* uncharged aqueous species [Mn(C₂H₆O₇P₂)(H₂O)₄], octahedral, sextet, ligand bound by 2 phosphoryl O, protonated at alcohol O and phosphoryl O ×2; ligand, in any protonation state: 1-hydroxyethane-1,1-diphosphonate: B3LYP-D4/C-PCM with no outer waters shortest bond length from Mn to the ligand's phosphoryl O 2.167 Å, longest bond length from Mn to the ligand's phosphoryl O 2.181 Å, shortest bond length from Mn to water 2.220 Å, longest bond length from Mn to water 2.245 Å